| Formula | Symmetry | Case | Theory | Remark | Result |
|---|---|---|---|---|---|
| ScMoB2 | Amm2 | (010) surface, 9.7 Å film | MVS | - | work function Φ 3.68 eV |
| CuNiO2 | C2/m | (100) face, thickness t = 12.1 Å | r2SCAN | doubtful | surface formation energy 0.78 J m-2 |